Mg at the Cu position in Cu2CdSiTe2S2 in Fmm2 was studied in r2SCAN with HSE06 band edges, where its ε(+1/0) − E_v equals 1.15 eV and its E_c − ε(+1/0) equals 0.02 eV.

Within r2SCAN+U, the (010) surface of NH4NaMnP2O7·3H2O in Cc (ending in H over 2 H) is found to have a μ_loc (topmost Mn atoms) of 4.27 μ_B.

The (100) surface of ordered CuGa0.5Al1.5 in P-4m2 (CuAl2-terminated, with CuGaAl beneath) was studied in DFT (r2SCAN), where its work function equals 4.59 eV.

F at the S position in Ag2In2Se3S in C2 was studied in hybrid DFT (HSE06), where its ε(+1/0) − E_v equals 1.15 eV and its E_c − ε(+1/0) equals 0.01 eV.